GGA-PBE run on Ni, spin polarization neglected finished: energy with respect to the ferromagnetically initialized state = 56.72 meV per Ni atom
GFN1-xTB (tight binding) run on Al6Ga2P7N (Cm), +3% shear strain between [001] and [010] finished: energy relative to the unstrained structure = 1.785 meV/atom, τ_shear = 0.931 GPa
PBE+D3(BJ) run on YOI (P4/nmm), same cell size and shape as LaOI (remark: without LO-TO splitting) finished: highest optical phonon frequency at Γ = 444 cm⁻¹
r2SCAN meta-GGA run on In6AlGaS8 (Amm2), +1.2% biaxial strain in the (010) plane finished: longest center-to-vertex distance in the Ga coordination polyhedron = 2.305 angstrom, strain component in the direction normal to (010) = -1.315 %
TPSS run on Ge5Si3 (P3m1), under 1 GPa finished: atomic volume = 22 A^3/atom
rVV10 run on manganese chloride MnCl2 (P-3m1) (remark: not the ground state) finished: bulk modulus B = 26 GPa [lab value: MnCl2 (R-3m): bulk modulus = 17.8 GPa]
r2SCAN meta-GGA run on WC-type MoN (P-6m2) (remark: without LO-TO splitting) finished: highest optical phonon frequency at Γ = 504 cm⁻¹
PET-OMAD-S (machine-learned potential) run on Mg2GaVP4 (I-4) finished: formation energy from the elements = -0.3 eV/atom